Calculated properties

Formula	Space group	System	Method	Remark	Result
HfZrO4	Pc	La on Zr's site next to W on Hf's site, polar orthorhombic phase, Hf and Zr in alternate (001) planes, charge -3, spin 1, about C1 symmetry, nucleus: O with 2 Zr at 2.14 to 2.22 Å, 1 W at 2.21 Å and 1 Hf at 2.24 Å, 2.21 Å from the atom with the most spin	r2SCAN on HSE06 geometries	-	nuclear quadrupole coupling constant of ¹⁷O 1.31 MHz; integrated spin magnetization in the atom's Voronoi volume 0.073 electrons
theta-Al2O3	C2/m, #12	fluorine-for-oxygen substitution complexed with an oxygen vacancy (F_{O}–V_{O}), charge 0, spin 1/2, on the O site with 3 Al at a mean 1.83 Å and the O site with 3 Al at a mean 1.79 Å, about C1 symmetry, nucleus: O with 4 Al at 1.84 to 2.00 Å, 3.21 Å from the atom with the most spin	r2SCAN on HSE06 geometries	-	nuclear quadrupole coupling constant of ¹⁷O -0.69 MHz; integrated spin magnetization in the atom's Voronoi volume 0.026 electrons
monoclinic HfO2	P2_1/c, #14	barium-for-hafnium substitution complexed with a niobium-for-hafnium substitution (Ba_{Hf}–Nb_{Hf}), charge 0, spin 1/2, about C1 symmetry, nucleus: O with 1 O at 2.04 Å and 4 Hf at 2.13 to 2.77 Å, with the most spin	r2SCAN on HSE06 geometries	this charge is never the stable one	nuclear quadrupole coupling constant of ¹⁷O -6.98 MHz; integrated spin magnetization in the atom's Voronoi volume 0.511 electrons
hafnon (HfSiO4)	-	aluminum-for-silicon substitution complexed with a nitrogen-for-oxygen substitution (Al_{Si}–N_{O}), charge +1, spin 1/2, about C1 symmetry, nucleus: O with 1 Si at 1.63 Å and 2 Hf at 2.16 to 2.29 Å, 2.65 Å from the atom with the most spin	r2SCAN on HSE06 geometries	this charge is never the stable one	nuclear quadrupole coupling constant of ¹⁷O 2.98 MHz; integrated spin magnetization in the atom's Voronoi volume 0.016 electrons
alpha-quartz GeO2	P3121	Al on Ge's site next to Al on Ge's site, charge -1, spin 1/2, about C1 symmetry, nucleus: O with 1 Ge at 1.70 Å and 1 Al at 1.72 Å, 2.88 Å from the atom with the most spin	r2SCAN on HSE06 geometries	-	nuclear quadrupole coupling constant of ¹⁷O -5.85 MHz; integrated spin magnetization in the atom's Voronoi volume 0.044 electrons
rock-salt MgO	-	cobalt-for-magnesium substitution (Co_{Mg}), charge +2, spin 1/2, about D3d symmetry, nucleus: O with 6 Mg at 2.09 to 2.12 Å, 3.62 Å from the atom with the most spin, mean of 2 alike	r2SCAN on HSE06 geometries	-	nuclear quadrupole coupling constant of ¹⁷O -0.20 MHz; integrated spin magnetization in the atom's Voronoi volume 0.008 electrons
rutile (TiO2)	-	tantalum-for-titanium substitution (Ta_{Ti}), charge 0, spin 1/2, about C2v symmetry, nucleus: O with 3 Ti at 1.86 to 2.03 Å, 2.03 Å from the atom with the most spin, mean of 2 alike, the lower in isotropic coupling's size of 2 such	HSE06 hybrid DFT	the defect's images may have set the spin's place; the sign means little, as η is near 1	nuclear quadrupole coupling constant of ¹⁷O 1.26 MHz; asymmetry parameter of the electric-field-gradient (EFG) tensor 0.96
monoclinic ZrO2	P21/c	Ga on Zr's site next to Ga on Zr's site, charge -1, spin 1/2, about C1 symmetry, nucleus: O with 2 Zr at 2.02 to 2.04 Å and 1 Ga at 2.07 Å, 2.56 Å from the atom with the most spin	r2SCAN on HSE06 geometries	this charge is never the stable one	nuclear quadrupole coupling constant of ¹⁷O -0.84 MHz; integrated spin magnetization in the atom's Voronoi volume 0.056 electrons
beta-Ga2O3	C2/m	Ca on Ga's site next to Zn on Ga's site, charge -1, spin 1/2, on the Ga site with 4 O at a mean 1.84 Å and the Ga site with 6 O at a mean 2.00 Å, about C1 symmetry, nucleus: O with 1 Ga at 1.86 Å, 1 Zn at 1.97 Å and 1 Ca at 2.24 Å, with the most spin	r2SCAN on HSE06 geometries	-	nuclear quadrupole coupling constant of ¹⁷O -10.7 MHz; integrated spin magnetization in the atom's Voronoi volume 0.706 electrons
alpha-quartz SiO2	-	carbon-for-oxygen substitution complexed with the lithium interstitial (C_{O}–Li_{i}), charge 0, spin 1/2, about C1 symmetry, nucleus: O with 2 Si at 1.61 to 1.62 Å, 2.81 Å from the atom with the most spin	r2SCAN on HSE06 geometries	-	nuclear quadrupole coupling constant of ¹⁷O -4.93 MHz; integrated spin magnetization in the atom's Voronoi volume 0.026 electrons
tetragonal SrTiO3	-	sodium-for-strontium substitution complexed with a scandium-for-titanium substitution (Na_{Sr}–Sc_{Ti}), charge -1, spin 1/2, about C1 symmetry, nucleus: O with 2 Ti at 2.05 to 2.07 Å, 1 Na at 2.74 Å and 2 Sr at 2.74 to 2.81 Å, with the most spin	r2SCAN on HSE06 geometries	this charge is never the stable one; some of the distortion may be the host's own	nuclear quadrupole coupling constant of ¹⁷O -9.65 MHz; integrated spin magnetization in the atom's Voronoi volume 0.588 electrons
wurtzite ZnO	P63mc	Ag on Zn's site next to N on O's site, charge 0, spin 1, about C1 symmetry, nucleus: O with 3 Zn at 1.94 to 1.95 Å and 1 Ag at 2.23 Å, 3.46 Å from the atom with the most spin	r2SCAN on HSE06 geometries	the ground state is unsure	nuclear quadrupole coupling constant of ¹⁷O 0.85 MHz; integrated spin magnetization in the atom's Voronoi volume 0.076 electrons
cubic In2O3	-	hafnium-for-indium substitution complexed with the fluorine interstitial (Hf_{In}–F_{i}), charge +1, spin 1/2, on the In site with 6 O at a mean 2.19 Å, about C1 symmetry, nucleus: O with 4 In at 2.13 to 2.23 Å, 2.62 Å from the atom with the most spin	r2SCAN on HSE06 geometries	a lower, rearranged state exists	nuclear quadrupole coupling constant of ¹⁷O -0.77 MHz; integrated spin magnetization in the atom's Voronoi volume 0.095 electrons
4H-SiC	-	oxygen-for-carbon substitution complexed with a titanium-for-silicon substitution (O_{C}–Ti_{Si}), 4H polytype, charge -1, spin 1/2, on the hexagonal site of C and the quasi-cubic site of Si, about Cs symmetry, nucleus: O with 2 Si at 1.68 Å and 1 Ti at 2.04 Å, part of the defect, 2.04 Å from the atom with the most spin	r2SCAN on HSE06 geometries	the sign means little, as η is near 1	nuclear quadrupole coupling constant of ¹⁷O 6.17 MHz